Hf2Ga3 (space group Fdd2) / DFT (r2SCAN) / spin polarisation of the current, negative for the minority spin 0.00 % / lowest plasma frequency of any direction 2.88 eV / highest plasma frequency of any direction 4.31 eV / resistivity times mean free path 19.1 10⁻¹⁶ Ω m² / resistivity times mean free path, along the best axis 13.4 10⁻¹⁶ Ω m² / resistivity times mean free path, along the worst axis 25.7 10⁻¹⁶ Ω m²
LiMg₃Ga₃ (space group Cmcm) / DFT (r2SCAN) / spin polarisation of the current, negative for the minority spin 0.00 % / lowest plasma frequency of any direction 4.78 eV / highest plasma frequency of any direction 6.61 eV / resistivity times mean free path 14.3 10⁻¹⁶ Ω m² / resistivity times mean free path, along the best axis 10.7 10⁻¹⁶ Ω m² / resistivity times mean free path, along the worst axis 18.0 10⁻¹⁶ Ω m²
Ba₄SrBi₃O₁₂ (space group Im3̄m) / DFT (r2SCAN) / spin polarisation of the current, negative for the minority spin 0.00 % / lowest plasma frequency of any direction 1.83 eV / highest plasma frequency of any direction 1.83 eV / resistivity times mean free path 59.6 10⁻¹⁶ Ω m² / resistivity times mean free path, along the best axis 59.6 10⁻¹⁶ Ω m² / resistivity times mean free path, along the worst axis 59.6 10⁻¹⁶ Ω m²
Sc6Mg2N (space group Fm-3m) / DFT (r2SCAN) / spin polarisation of the current, negative for the minority spin 0.00 % / lowest plasma frequency of any direction 1.81 eV / highest plasma frequency of any direction 1.81 eV / resistivity times mean free path 31.6 10⁻¹⁶ Ω m² / resistivity times mean free path, along the best axis 31.6 10⁻¹⁶ Ω m² / resistivity times mean free path, along the worst axis 31.6 10⁻¹⁶ Ω m²
CaAg3Ge (space group P4/nmm) / r²SCAN+rVV10 / spin polarisation of the current, negative for the minority spin 0.00 % / root-mean-square Fermi velocity 6.15 10⁵ m/s / lowest plasma frequency of any direction 3.57 eV / resistivity times mean free path 18.6 10⁻¹⁶ Ω m² / resistivity times mean free path, along the best axis 11.9 10⁻¹⁶ Ω m² / resistivity times mean free path, along the worst axis 25.9 10⁻¹⁶ Ω m²
ZrN (space group P6₃/mmc) / DFT (r2SCAN) / spin polarisation of the current, negative for the minority spin 0.00 % / lowest plasma frequency of any direction 1.84 eV / highest plasma frequency of any direction 3.09 eV / resistivity times mean free path 49.2 10⁻¹⁶ Ω m² / resistivity times mean free path, along the best axis 32.1 10⁻¹⁶ Ω m² / resistivity times mean free path, along the worst axis 67.2 10⁻¹⁶ Ω m²
TaTe₅ (space group Cmcm) / DFT (r2SCAN) / spin polarisation of the current, negative for the minority spin 0.00 % / lowest plasma frequency of any direction 0.88 eV / highest plasma frequency of any direction 4.81 eV / resistivity times mean free path 25.4 10⁻¹⁶ Ω m² / resistivity times mean free path, along the best axis 14.4 10⁻¹⁶ Ω m² / resistivity times mean free path, along the worst axis 268.3 10⁻¹⁶ Ω m²
Ti₂B₃ (space group Cmcm) / DFT (r2SCAN) / spin polarisation of the current, negative for the minority spin 0.00 % / lowest plasma frequency of any direction 3.57 eV / highest plasma frequency of any direction 4.62 eV / resistivity times mean free path 14.7 10⁻¹⁶ Ω m² / resistivity times mean free path, along the best axis 10.6 10⁻¹⁶ Ω m² / resistivity times mean free path, along the worst axis 19.3 10⁻¹⁶ Ω m²
Ru₃Os (space group P6₃/mmc) / DFT (r2SCAN) / spin polarisation of the current, negative for the minority spin 0.00 % / lowest plasma frequency of any direction 6.60 eV / highest plasma frequency of any direction 7.63 eV / resistivity times mean free path 6.5 10⁻¹⁶ Ω m² / resistivity times mean free path, along the best axis 6.1 10⁻¹⁶ Ω m² / resistivity times mean free path, along the worst axis 7.6 10⁻¹⁶ Ω m²
NiPdTe (space group P4/nmm) / r²SCAN+rVV10 / spin polarisation of the current, negative for the minority spin 0.00 % / root-mean-square Fermi velocity 4.92 10⁵ m/s / lowest plasma frequency of any direction 4.19 eV / resistivity times mean free path 9.6 10⁻¹⁶ Ω m² / resistivity times mean free path, along the best axis 8.5 10⁻¹⁶ Ω m² / resistivity times mean free path, along the worst axis 13.4 10⁻¹⁶ Ω m²
Hg₂SiF₅ (space group P2₁/m) / r²SCAN+rVV10 / spin polarisation of the current, negative for the minority spin 0.00 % / root-mean-square Fermi velocity 11.89 10⁵ m/s / lowest plasma frequency of any direction 0.17 eV / resistivity times mean free path 49.3 10⁻¹⁶ Ω m² / resistivity times mean free path, along the best axis 16.5 10⁻¹⁶ Ω m² / plasma frequency along a 0.20 eV
Rh₂In₂Sn (space group P3̄m1) / r²SCAN+rVV10 / spin polarisation of the current, negative for the minority spin 0.00 % / root-mean-square Fermi velocity 7.25 10⁵ m/s / lowest plasma frequency of any direction 4.49 eV / resistivity times mean free path 12.4 10⁻¹⁶ Ω m² / resistivity times mean free path, along the best axis 10.8 10⁻¹⁶ Ω m² / resistivity times mean free path, along the worst axis 17.8 10⁻¹⁶ Ω m²
B1 VC / DFT (r2SCAN) / spin polarisation of the current, negative for the minority spin 0.00 % / lowest plasma frequency of any direction 6.31 eV / highest plasma frequency of any direction 6.31 eV / resistivity times mean free path 6.4 10⁻¹⁶ Ω m² / resistivity times mean free path, along the best axis 6.4 10⁻¹⁶ Ω m² / resistivity times mean free path, along the worst axis 6.4 10⁻¹⁶ Ω m²
MgPd₃Sn (space group Cmcm) / DFT (r2SCAN) / spin polarisation of the current, negative for the minority spin 0.00 % / lowest plasma frequency of any direction 4.61 eV / highest plasma frequency of any direction 7.02 eV / resistivity times mean free path 11.8 10⁻¹⁶ Ω m² / resistivity times mean free path, along the best axis 8.9 10⁻¹⁶ Ω m² / resistivity times mean free path, along the worst axis 21.8 10⁻¹⁶ Ω m²
Ti₃Ru (space group Immm) / DFT (r2SCAN) / spin polarisation of the current, negative for the minority spin 0.00 % / lowest plasma frequency of any direction 3.56 eV / highest plasma frequency of any direction 4.48 eV / resistivity times mean free path 10.2 10⁻¹⁶ Ω m² / resistivity times mean free path, along the best axis 7.5 10⁻¹⁶ Ω m² / resistivity times mean free path, along the worst axis 13.0 10⁻¹⁶ Ω m²
SrSi₂ (space group P6/mmm) / DFT (r2SCAN) / spin polarisation of the current, negative for the minority spin 0.00 % / lowest plasma frequency of any direction 3.30 eV / highest plasma frequency of any direction 6.89 eV / resistivity times mean free path 10.8 10⁻¹⁶ Ω m² / resistivity times mean free path, along the best axis 8.1 10⁻¹⁶ Ω m² / resistivity times mean free path, along the worst axis 31.1 10⁻¹⁶ Ω m²
Y₂PdSe (space group R3̄m) / r²SCAN+rVV10 / spin polarisation of the current, negative for the minority spin 0.00 % / root-mean-square Fermi velocity 3.74 10⁵ m/s / lowest plasma frequency of any direction 3.21 eV / resistivity times mean free path 18.6 10⁻¹⁶ Ω m² / resistivity times mean free path, along the best axis 18.5 10⁻¹⁶ Ω m² / resistivity times mean free path, along the worst axis 18.7 10⁻¹⁶ Ω m²
BaPt₂Al (space group Pmmn) / DFT (r2SCAN) / spin polarisation of the current, negative for the minority spin 0.00 % / lowest plasma frequency of any direction 1.61 eV / highest plasma frequency of any direction 5.31 eV / resistivity times mean free path 19.4 10⁻¹⁶ Ω m² / resistivity times mean free path, along the best axis 12.5 10⁻¹⁶ Ω m² / resistivity times mean free path, along the worst axis 95.1 10⁻¹⁶ Ω m²
Mo₃S₃Br (space group R3̄) / r²SCAN+rVV10 / spin polarisation of the current, negative for the minority spin 0.00 % / root-mean-square Fermi velocity 1.91 10⁵ m/s / lowest plasma frequency of any direction 1.46 eV / resistivity times mean free path 39.4 10⁻¹⁶ Ω m² / resistivity times mean free path, along the best axis 36.5 10⁻¹⁶ Ω m² / resistivity times mean free path, along the worst axis 46.9 10⁻¹⁶ Ω m²
ZrSi2-type LuGe₂ / DFT (r2SCAN) / spin polarisation of the current, negative for the minority spin 0.00 % / lowest plasma frequency of any direction 3.91 eV / highest plasma frequency of any direction 6.92 eV / resistivity times mean free path 13.3 10⁻¹⁶ Ω m² / resistivity times mean free path, along the best axis 9.6 10⁻¹⁶ Ω m² / resistivity times mean free path, along the worst axis 23.6 10⁻¹⁶ Ω m²
L12 ScPt3 (space group Pm-3m) / DFT (r2SCAN) / spin polarisation of the current, negative for the minority spin 0.00 % / lowest plasma frequency of any direction 4.93 eV / highest plasma frequency of any direction 4.93 eV / resistivity times mean free path 10.2 10⁻¹⁶ Ω m² / resistivity times mean free path, along the best axis 10.2 10⁻¹⁶ Ω m² / resistivity times mean free path, along the worst axis 10.2 10⁻¹⁶ Ω m²
rock-salt ScSe / DFT (r2SCAN) / spin polarisation of the current, negative for the minority spin 0.00 % / lowest plasma frequency of any direction 6.03 eV / highest plasma frequency of any direction 6.03 eV / resistivity times mean free path 9.6 10⁻¹⁶ Ω m² / resistivity times mean free path, along the best axis 9.6 10⁻¹⁶ Ω m² / resistivity times mean free path, along the worst axis 9.6 10⁻¹⁶ Ω m²
CaIrSi₃ (space group I4mm) / DFT (r2SCAN) / spin polarisation of the current, negative for the minority spin 0.00 % / lowest plasma frequency of any direction 4.14 eV / highest plasma frequency of any direction 4.86 eV / resistivity times mean free path 15.8 10⁻¹⁶ Ω m² / resistivity times mean free path, along the best axis 13.1 10⁻¹⁶ Ω m² / resistivity times mean free path, along the worst axis 17.7 10⁻¹⁶ Ω m²
1T-TiSe2 (space group P-3m1) / DFT (r2SCAN) / spin polarisation of the current, negative for the minority spin 0.00 % / lowest plasma frequency of any direction 1.13 eV / highest plasma frequency of any direction 2.33 eV / resistivity times mean free path 51.6 10⁻¹⁶ Ω m² / resistivity times mean free path, along the best axis 40.4 10⁻¹⁶ Ω m² / resistivity times mean free path, along the worst axis 115.4 10⁻¹⁶ Ω m²
Ti₂ZnIn (space group P4/mmm) / DFT (r2SCAN) / spin polarisation of the current, negative for the minority spin 0.00 % / lowest plasma frequency of any direction 2.01 eV / highest plasma frequency of any direction 4.00 eV / resistivity times mean free path 23.8 10⁻¹⁶ Ω m² / resistivity times mean free path, along the best axis 18.6 10⁻¹⁶ Ω m² / resistivity times mean free path, along the worst axis 55.1 10⁻¹⁶ Ω m²
Cu2HfGa (space group P63/mmc) / DFT (r2SCAN) / spin polarisation of the current, negative for the minority spin 0.00 % / lowest plasma frequency of any direction 3.76 eV / highest plasma frequency of any direction 4.11 eV / resistivity times mean free path 16.0 10⁻¹⁶ Ω m² / resistivity times mean free path, along the best axis 14.6 10⁻¹⁶ Ω m² / resistivity times mean free path, along the worst axis 16.9 10⁻¹⁶ Ω m²
Ca₃Au₂Bi₂ (space group Cmmm) / r²SCAN+rVV10 / spin polarisation of the current, negative for the minority spin 0.00 % / root-mean-square Fermi velocity 8.92 10⁵ m/s / lowest plasma frequency of any direction 3.33 eV / resistivity times mean free path 20.7 10⁻¹⁶ Ω m² / resistivity times mean free path, along the best axis 12.3 10⁻¹⁶ Ω m² / resistivity times mean free path, along the worst axis 33.8 10⁻¹⁶ Ω m²
Fe2P-type Pt₂Ge / DFT (r2SCAN) / spin polarisation of the current, negative for the minority spin 0.00 % / lowest plasma frequency of any direction 3.77 eV / highest plasma frequency of any direction 5.11 eV / resistivity times mean free path 20.9 10⁻¹⁶ Ω m² / resistivity times mean free path, along the best axis 14.6 10⁻¹⁶ Ω m² / resistivity times mean free path, along the worst axis 26.5 10⁻¹⁶ Ω m²
BaBi₂ (space group P2₁/m) / r²SCAN+rVV10 / spin polarisation of the current, negative for the minority spin 0.00 % / root-mean-square Fermi velocity 4.90 10⁵ m/s / lowest plasma frequency of any direction 0.85 eV / resistivity times mean free path 125.9 10⁻¹⁶ Ω m² / resistivity times mean free path, along the best axis 79.9 10⁻¹⁶ Ω m² / resistivity times mean free path, along the worst axis 274.3 10⁻¹⁶ Ω m²
HfZr₂N (space group P6₃/mmc) / DFT (r2SCAN) / spin polarisation of the current, negative for the minority spin 0.00 % / lowest plasma frequency of any direction 2.94 eV / highest plasma frequency of any direction 3.80 eV / resistivity times mean free path 13.9 10⁻¹⁶ Ω m² / resistivity times mean free path, along the best axis 11.9 10⁻¹⁶ Ω m² / resistivity times mean free path, along the worst axis 20.7 10⁻¹⁶ Ω m²
CaGa₄ (space group I4/mmm) / DFT (r2SCAN) / spin polarisation of the current, negative for the minority spin 0.00 % / lowest plasma frequency of any direction 2.94 eV / highest plasma frequency of any direction 5.75 eV / resistivity times mean free path 22.0 10⁻¹⁶ Ω m² / resistivity times mean free path, along the best axis 17.2 10⁻¹⁶ Ω m² / resistivity times mean free path, along the worst axis 51.1 10⁻¹⁶ Ω m²
ZrBe₂ (space group P6/mmm) / DFT (r2SCAN) / spin polarisation of the current, negative for the minority spin 0.00 % / lowest plasma frequency of any direction 4.42 eV / highest plasma frequency of any direction 5.90 eV / resistivity times mean free path 9.7 10⁻¹⁶ Ω m² / resistivity times mean free path, along the best axis 6.8 10⁻¹⁶ Ω m² / resistivity times mean free path, along the worst axis 12.4 10⁻¹⁶ Ω m²